Computed values

4H-silicon carbide (P6_3mc), rhodium substitutional on silicon (RhSi), 4H polytype, charge -1, spin 1, on the hexagonal site of Si, about Cs symmetry / DD-PBE0 on HSE06 geometries (remark: the ground state is unsure) / net spin on all the C atoms: 0.79 electrons / net spin on all the Rh atoms: 0.86 electrons / net spin on all the Si atoms: 0.35 electrons